Within DFT (r2SCAN), Ga4InMg (Immm, No. 71) is found to have an interband ε2 (3 eV) of 14 and an interband ε2 (5 eV) of 2.3.
Within DFT (r2SCAN), AlIn2Sr2 (C2/m, No. 12) is found to have an interband ε2 (3 eV) of 12 and an interband ε2 (5 eV) of 3.9.